DFT results

formula, case, theory, remark, result
marcasite-type cobalt diantimonide, "after r2SCAN structural relaxation, unit cell with c < a < b", LAK + Boltzmann transport with a constant relaxation time, the same calculation in r2SCAN missed its lab check on Hall coefficients for a constant mean free path; a component's sign depends on the scattering that is assumed; so anisotropic that a polycrystal's value can lie far from the mean, "initial slope dρ_H/dB of the ordinary Hall resistivity for B ∥ a at 295 K (negative if electron-like) -1.22 ×10⁻¹⁰ m³/C; ordinary R_H at 295 K (H ∥ b, low-field limit, negative if electron-like) -1.35 ×10⁻¹⁰ m³/C; ordinary part of the weak-field Hall coefficient at 295 K for H//c (R_H < 0 if electron-like) 10.2 ×10⁻¹⁰ m³/C; direction-averaged ordinary low-field Hall coefficient R_H at 295 K (negative for electrons) 2.55 ×10⁻¹⁰ m³/C"
A15 Nb₃Pt, DFT-r2SCAN optimised crystal structure, LAK + Boltzmann transport with a constant relaxation time, the same calculation in r2SCAN missed its lab check on Hall coefficients for a constant mean free path; the lattice has imaginary phonons at 295 K in one or more functionals; the mean Hall coefficient's sign depends on the scattering that is assumed, "ordinary R_H at 295 K (low-field limit, negative if electron-like) 2.90 ×10⁻¹⁰ m³/C"